With r²SCAN, we obtain for a sheet of AlN an ionization potential of 5.5 eV.
With LDA, we obtain for the (010) surface of Be3ZnSTeSe2 (space group Cm) (15.2 Å film) an ionization potential of 5.9 eV.
With GGA-PBEsol, we obtain for the (110) surface of zinc-blende BP (space group F-43m) (6.4 Å film) an ionization potential of 5.8 eV.
With LDA, we obtain for a free-standing 2D crystal of SbPO<sub>4</sub> (space group P2<sub>1</sub>/m) (2 layers thick) an ionization potential of 6.7 eV.
Calculations on the (100) facet of beta-CuGaO<sub>2</sub> (13.3 Å slab) with BLYP yield an ionization potential of 4.9 eV.
With HSE06@PBE, we obtain for a free-standing 2D crystal of epsilon-GaTe (space group P-6m2) (2 layers thick) (remark: doubtful) an ionization potential of 5.1 eV. In experiments on GaTe (C2/m), the ionisation energy is 4.95 eV.
Calculations on the (100) facet of monoclinic InGaO<sub>3</sub> (19.4 Å slab) with GGA-PBE yield an ionization potential of 6.6 eV.
Calculations on a free-standing 2D crystal of BiSbSe<sub>2</sub>Te with r2SCAN+D3(BJ)-ATM yield an ionization potential of 5.8 eV.
Calculations on the (010) facet of Os<sub>2</sub>P<sub>2</sub>NCl (space group Pc) (5.6 Å slab) with RPBE yield an ionization potential of 4.7 eV.
Calculations on the point defect Se<sub>Te</sub>[0] (site 5 of 5) in a sheet of Bi<sub>3</sub>Sb<sub>3</sub>Se<sub>4</sub>Te<sub>5</sub> (30-atom supercell) with GGA-PBE (remark: doubtful) yield an ionization potential of 5.2 eV.
Calculations on the (11-20) facet of MgZn<sub>3</sub>S<sub>2</sub>Se<sub>2</sub> (space group P3m1) (10.0 Å slab) with r2SCAN+D3(BJ)-ATM yield an ionization potential of 6.2 eV.
Calculations on the (11-20) facet of InAl<sub>2</sub>BP<sub>4</sub> (space group P3m1) (5.6 Å slab) with GGA-PBEsol yield an ionization potential of 5.0 eV.
Calculations on the (11-20) facet of CdZnSeTe (space group P3m1) (6.4 Å slab) with LAK yield an ionization potential of 5.7 eV.
Calculations on the (11-20) surface of CdZnSe2 (space group P3m1) (8.4 Å film) with GGA-PBEsol yield an ionization potential of 5.9 eV.
With PBE+D3(BJ), we obtain for a sheet of InGaSe2 (space group Pm) (2 layers) (remark: doubtful) an ionization potential of 5.7 eV.
With r²SCAN, we obtain for the (11-20) facet of KInS<sub>2</sub> (space group R-3m) (3.9 Å slab) an ionization potential of 5.5 eV.
With PBE+D3(BJ), we obtain for a (0001)-cut slab of Si<sub>3</sub>N<sub>4</sub> (~7 Å thick, outermost N replaced by Sb) an ionization potential of 5.2 eV.
Calculations on a sheet of GaSe with HSE yield an ionization potential of 6.3 eV.
With PBE+D3(BJ), we obtain for a free-standing 2D crystal of WSSe (space group P-3m1) (3 layers thick) (remark: doubtful) an ionization potential of 5.2 eV.
With GGA-PBE, we obtain for the (11-20) facet of Cd<sub>2</sub>SeTe (space group R3m) (11.1 Å slab) an ionization potential of 5.4 eV.
Calculations on the (010) facet of Al<sub>5</sub>P<sub>2</sub>As<sub>2</sub>Sb (space group Imm2) (6.0 Å slab) with LAK yield an ionization potential of 5.0 eV.
With GGA-PBEsol, we obtain for the (110) facet of Rb<sub>2</sub>KScH<sub>6</sub> (space group Fm-3m) (9.7 Å slab) an ionization potential of 4.7 eV.
Calculations on the (100) facet of ferroelectric orthorhombic HfO<sub>2</sub> (5.2 Å slab) with GGA-PBEsol yield an ionization potential of 7.4 eV.
With r²SCAN, we obtain for a free-standing 2D crystal of Ge<sub>2</sub>SiH (Br substitution at the outermost H sites) an ionization potential of 5.6 eV.
Calculations on the (10-10) facet of wurtzite BN (6.6 Å slab) with MS2 yield an ionization potential of 5.8 eV.
Calculations on a free-standing 2D crystal of Ge<sub>2</sub>SeTe (space group Pmc2<sub>1</sub>) (3 layers thick) with r2SCAN+rVV10 (remark: doubtful: the cells may differ in a second way, such as a distortion that only some of them made, so their differences needn't come from the stated change) yield an ionization potential of 4.1 eV.
With r²SCAN, we obtain for the (010) facet of GaAlAsP (space group Cm) (5.9 Å slab) an ionization potential of 5.6 eV.
With LDA, we obtain for a sheet of WSeTe (space group Pm) (2 layers) an ionization potential of 5.1 eV.
Calculations on the (0001) facet of ilmenite-type ZnSnO<sub>3</sub> (4.8 Å slab) with GGA-PBEsol yield an ionization potential of 7.0 eV.
Calculations on a sheet of HfSSe (under +2.4% of biaxial strain in its plane) with GGA-PBEsol (remark: doubtful) yield an ionization potential of 6.0 eV.
With GGA-PBEsol, we obtain for the (10-10) facet of 2H-AlP (10.0 Å slab) an ionization potential of 5.7 eV.
With PBE+D3(BJ), we obtain for a sheet of Sb4S3Se3 (space group P2/m) (2 layers) an ionization potential of 5.3 eV.